MgHf<sub>2</sub>Ni<sub>2</sub>, (100) slab, about 7 Å thick (on the ordered crystal's own axes), with Sc for the outermost Hf by HSE06 -> theoretical band gap 0.00 eV